DFT results

| Formula | Space group | System | Theory | Remark | Result |
|---|---|---|---|---|---|
| transition state in the aqueous cleavage of the Ga-O bond of Ga(OH)2(H2O)-OSn(OH)3 (a cluster model of an oxide of In, Ga, Zn or Sn, such as IGZO or ITO) by water | - | 3 further explicit waters, in pure water, hydrolysis; at this point: Ga-O breaks | ωB97M-V/SMD//B3LYP-D4 | - | Ga-O Wiberg bond order (bond to the leaving group) 0.19; intrinsic atomic orbital charge on the central Ga 1.34 e; intrinsic atomic orbital charge on the leaving O -0.85 e |
| gas-phase reaction TiCl3(NH2) → TiCl3 + NH2 | - | - | a collision-limit estimate on ωB97M-V//PBE0-D3(BJ) | not checked against measurements | log10 of an upper bound on the high-pressure rate constant in s⁻¹ (200 °C) -17.0; log10 of an upper bound on the high-pressure rate constant in s⁻¹ (300 °C) -11.0; log10 of an upper bound on the high-pressure rate constant in s⁻¹ (400 °C) -6.9 |
| low-density non-crystalline InGaZnO4 (mass density 5.24 g/cm³) | - | O atom (bonded to 1 In, 1 Ga and 1 Zn; 2.74 Å from the defect) at interstitial H (charge -1; as H on metal; nearest metals Zn at 1.6 Å, In at 2.0 Å, Ga at 2.9 Å, Ga at 3.1 Å and In at 3.3 Å) | DFT (r2SCAN) | such values missed their lab check; a learned potential made the glass; usually not the lowest form at this charge | quadrupole coupling C_Q of ¹⁷O 5.76 MHz; field-gradient asymmetry η 0.25 |
| the aqueous cleavage of the Si-O bond of Si(OH)2-O in the ring Si(OH)2O(SiH2O)4 (a cluster model of SiO2) by F⁻ | - | 3 further explicit waters, etchant at 1 mol/L, associative path | ωB97M-V/C-PCM//B3LYP-D4 | this method missed its lab check | Gibbs energy barrier at 25 °C (largest rise from the reactants or any minimum reached first) 47.3 kJ/mol; log10 of the Eyring rate per bond in s⁻¹ (25 °C, 1 mol/L of etchant) 4.5 |
| fluorinated monoclinic HfO2(-111), with 18.3 F per nm² | - | band of the Hf-F stretch of F bonded to Hf (6 modes per cell), 1.3 nm² cell | rev-vdW-DF2 | such values missed their lab check in r2SCAN+rVV10 | harmonic wavenumber (intensity-weighted mean) 639 cm-1 |
| clean (10-10) surface of AlN | - | S atom (in C2H5S; bonded to C, and to 2 Al of the surface) of reacted EtSH (split into C2H5S (on Al) and H (on N)), coverage 1.08 per nm² | r²SCAN+rVV10 | other products may be lower | bond length S-C 1.84 Å; shortest bond length S-Al (to the surface) 2.39 Å; longest bond length S-Al (to the surface) 2.54 Å; height above the adsorbate-free surface's top heavy atom 2.0 Å |
| nitrogen atom in an interstitial hole at the Σ5 (210)[001] symmetric tilt coincidence-site-lattice boundary in CsCl-structure NiAl | - | one solute atom per 0.73 nm² | RPBE | not checked against measurements | segregation energy from an interstitial site in bulk NiAl (negative if bound) (most stable site) -1.63 eV |
| [Fe(C2H3N3)(H2O)5]2+ = [Fe(C2H2N3)(H2O)5]+ + H+ (aqueous) | - | ligand, in any protonation state: 1,2,4-triazole | r²SCAN-D4/SMD//B3LYP-D4 with 12 explicit outer waters | the same calculation in ωB97M-V/SMD missed its lab check; the method's mean absolute error on like measurements is 2.6 log units | pKa at 25 °C 6.8 |
| H-terminated Si(001)-(2×1) with a nearby top-layer C atom (one atom, nearest equivalent site not bonded to the reaction site) | - | reaction H* + H* → H2(g) (recombinative desorption) at the two atoms of one dimer (Si-H and Si-H), 2.36 nm² cell | HSE06-D3(BJ)//r²SCAN+rVV10 | r2SCAN+rVV10 missed its lab check on barriers | activation barrier 2.62 eV; reverse barrier (from the adsorbed products) 0.52 eV |
| clean (10-10) facet of wurtzite-structure ZnO | - | reaction Zn* + 2 H(Me2amd)(g) → Zn vacancy holding 2 H + Zn(Me2amd)2(g) (Me2amd = N,N'-dimethylacetamidinate) at a top Zn atom (originally bonded to 3 O), 1.34 nm² cell | r²SCAN+rVV10 | this method missed its lab check on which materials etch | overall reaction energy per atom removed 0.13 eV |
| model ruthenium native oxide, disordered RuO2 on Ru(0001), OH density 3.8 per nm² | - | reaction O-[C3H9Si]* + Ru(EtCp)2 → O-Ru(EtCp)* + [C3H9Si]EtCp (Ru(EtCp)2 = bis(ethylcyclopentadienyl)ruthenium) at a full inhibitor layer of (dimethylamino)trimethylsilane (bound by SiMe3(NMe2) + H* → SiC3H9* + C2H7N; 2.5 per nm²), less one molecule per cell,, 1.57 nm² cell, gas at 10 Pa | transition-state theory on rev-vdW-DF2//r²SCAN+rVV10 | not checked against measurements; a structure isn't fully relaxed; from a constrained structure, not a true saddle; its electronic state is in doubt; one patch of a glass that a learned potential made; other bonds change too; the final products' energy is unknown; with estimated vibrations | log10 of the net rate per site in s⁻¹, ignoring competing reactions (150 °C) -36.5; log10 of the net rate per site in s⁻¹, ignoring competing reactions (250 °C) -29.9; log10 of the net rate per site in s⁻¹, ignoring competing reactions (350 °C) -25.4 |
| adsorbate-free Ge(100) with buckled Ge-Ge dimers in a p(2×2) arrangement | - | Si atom (in ClH2Si; bonded to 2 H and Cl, and to Ge of the surface) of reacted SiH2Cl2 (split into ClH2Si (on Ge) and Cl (on Ge)), coverage 0.78 per nm² | HSE06 ΔSCF on r²SCAN+rVV10 geometries | its lab check passed, but had no case like this; other products may be lower | core-level Si 2p3/2 binding energy (from the vacuum level of the adsorbate-free surface, calibrated to one measured line) 105.75 eV |
| α-quartz SiO2 | P3221 | Os on Si's site, charge +1, spin 1/2, about C2 symmetry, nucleus: O with 1 Si at 1.67 Å and 1 Os at 1.80 Å, 1.8 Å from the atom with the most spin, mean of 2 alike | r²SCAN on HSE06 geometries | in a test radical the isotropic part was over 25% off the all-electron value | isotropic ¹⁷O hyperfine coupling a -10.4 MHz; axial ¹⁷O hyperfine coupling b (A∥ = a + 2b) -14.1 MHz |
| Sr3Ti2O7:Ca (Ruddlesden-Popper structure, 2 Ca in place of Sr per 2 f.u.) | - | lowest arrangement found, stress-free, space group Cc, the ideal Ruddlesden-Popper cell's axes a ≤ b | DFT (PBEsol) | not checked against measurements; includes local shifts around the defects | mean polar displacement of Ti along a 0.043 Å; mean polar displacement of Ti along b 0.043 Å; mean polar displacement of Ti along c 0.008 Å |
| SiCl3I(ads) → SiCl3(ads) + I(ads) on Si-terminated TaSi2(10-12) | - | - | harmonic transition-state theory on RPBE//rev-vdW-DF2 | the surface itself rearranges | log10 of the backward rate constant in s⁻¹ (300 °C, per site at unit coverages) 1.9 |
| amorphous multicomponent oxide with In, Ga and Zn cations in a mole ratio of 4:1:1 | - | O atom (bonded to 1 In and 2 Ga at 1.83 to 2.11 Å), defect-free, quenched sample 2 | LAK on r²SCAN geometries | such values missed their lab check; a learned potential made the glass | quadrupole coupling C_Q of ¹⁷O 3.97 MHz |
| copper | Fm-3m | substitutional Fe dopant | RPBE | - | local magnetic moment of the Fe defect atom along the cell's 2.81 μB |
| bare Si(001)-2×1 | - | band of the scissor of PH2 bonded to Si (one mode per cell) at the reacting site after the step PH3(g) → PH2* + H* (at the two atoms of one dimer (bare Si and bare Si)), 2.4 nm² cell | r²SCAN+rVV10 | the product may have lower forms | harmonic wavenumber 1075 cm-1; harmonic wavenumber with D in place of H 771 cm-1 |
| Σ7 (321) twin boundary in B20 CoSi | - | - | DFT (PBEsol) | not checked against measurements | work of separation 3.86 J/m² |
| antipolar orthorhombic Pbca ZrO2 with a tin cation fraction of 25% | - | stress-free, one quasi-random Zr24Sn8O64 cell | DFT-LDA | not checked against measurements | energy relative to the polar Pca21 phase -9.0 meV per formula unit |
| C at the Σ11 (332)[1-10] symmetric tilt grain boundary in bcc Mo | - | interstitial, 1.07 solute atoms per nm² | LAK + Landauer transport | the same calculation in r2SCAN missed its lab check on pure metals' clean boundaries; may not be converged | specific resistance added to the clean boundary's 0.024 fΩ m²; specific resistance 0.981 fΩ m²; mean electron reflection probability 53.2 %; Landauer conductance per area 0.5421 ×10¹⁵ S/m² |
| Al3Ti ALD (thermal, substrate: Al-terminated Al3Ti(110), pulse 1: TiCl4, pulse 2: Al(N(CH3)2)3, pulse 3: H2) | - | doses: 10 Pa for 2 s then 100 Pa for 10 s then 100 Pa for 10 s, with 5 s purges | a mean-field microkinetic model on rev-vdW-DF2 (worse than guessing on published processes) | this model missed its lab check; saturation is unsure, as dense layers rebuild the surface; self-limited growth, with solid TiC favoured; the amount may depend on the film's assumed reach | net Al growth per cycle (300 °C) 1.2 atoms/nm²; net Ti growth per cycle (300 °C) 0.45 atoms/nm² |
| Mo(NH2)I4 adsorbed on Mo/N-terminated β-Mo2N(001) | - | - | rev-vdW-DF2 | some starts fell apart, so it may be short-lived | N-H bond length within the adsorbate 1.03 Å |
| Ag + Lu system (two neutral atoms in free space) | - | lowest electronic state found, classical scattering by the repulsive part of the potential, by centre-of-mass energy | scalar-relativistic PBE0 | not checked against measurements | momentum-transfer cross section (at 100 eV) 5.00 Å²; momentum-transfer cross section (at 300 eV) 3.27 Å²; momentum-transfer cross section (at 1000 eV) 1.93 Å²; momentum-transfer cross section (at 3000 eV) 1.10 Å² |
| hydroxylated β-Ga2O3(010), with 5.8 terminal OH and 5.8 bridging OH per nm², after replacing 2.9 OH per nm² by Cl | - | reaction OH(surface) + 1/2 Cl2(g) → Cl(surface) + 1/2 O2(g) + 1/2 H2(g), 1.37 nm² cell | rev-vdW-DF2//r²SCAN+rVV10 | not checked against measurements | mean reaction energy (from zero up to this coverage) 1.02 eV |
| beta-silicon nitride | - | B replacing Si complexed with a H interstitial defect, charge -1, spin 1/2, about C1 symmetry, nucleus: N with 3 Si at 1.73 to 1.74 Å, 2.5 Å from the atom with the most spin | r²SCAN on HSE06 geometries | this charge is never the stable one | quadrupole coupling eQVzz/h of ¹⁴N -2.32 MHz; net spin on the atom (in its Voronoi cell) 0.038 electrons |
| gaseous Te(iPr)Cl | - | name: chloro(isopropyl)tellurium | binary-encounter-Bethe (BEB) theory on Hartree-Fock orbitals with an ωB97M-V threshold | not checked against measurements | total electron-impact ionization cross section at 70 eV 16.1 Å²; total electron-impact ionization cross section at 100 eV 15.3 Å²; total electron-impact ionization cross section at 200 eV 11.7 Å²; total electron-impact ionization cross section at 500 eV 6.64 Å²; total electron-impact ionization cross section at 1000 eV 3.97 Å² |
| amorphous multicomponent oxide with In, Ga and Zn cations in a mole ratio of 10:1:1 | - | O atom (bonded to 4 In at 2.08 to 2.40 Å), defect-free, quenched sample 4 | HSE06 on r²SCAN geometries | such values missed their lab check; a learned potential made the glass | quadrupole coupling C_Q of ¹⁷O 1.46 MHz |
| electron-impact dissociative attachment of MoOFCl gas forming MoOF and Cl⁻ | - | - | PBE0-D3(BJ)//ωB97X-D3(BJ) | not checked against measurements | thermochemical threshold energy at 0 K 0.80 eV |
| hydrogenated amorphous silicon carbonitride (SiCN:H) with 39% H (modelled as Si36N22C28H54) | - | reaction Si-H + H2S → Si-SH + H2 of one molecule with one Si-H bond, at one 1.49 Å bond picked as typical, with the attacked Si bonded to H at 1.49, N at 1.74, N at 1.75 and C at 1.88 Å, and the leaving H to 1 Si, before the molecule comes | r²SCAN+rVV10 | the glass is a bond-switching model | Bader charge of the attacked Si 2.90 e; Bader charge of the leaving H -0.68 e |
| substrate-free SnO2 film (tetragonal rutile, P42/mnm) with (101) orientation and 6 layers of cations | - | at +2% biaxial strain, bare | LDA on r²SCAN+rVV10 geometries | not checked against measurements | surface energy (mean of both faces, relative to the equally strained crystal) 1.83 J/m2; energy relative to the bulk rutile (P42/mnm) phase without strain 578.6 meV per cation; energy of the equally strained crystal that it was cut from relative to the bulk rutile (P42/mnm) phase without strain 39.0 meV per cation; magnitude of the difference between its faces' vacuum levels 0.00 eV |
| niobium arsenide | I41md | freestanding 0.68-nm-thick (112)-oriented thin film, 6 atomic layers, unlike faces with the top one Nb-terminated | RPBE on rescaled r²SCAN geometries | functionals differ widely on its moments | density of states at the Fermi level 0.432 states/(eV atom) |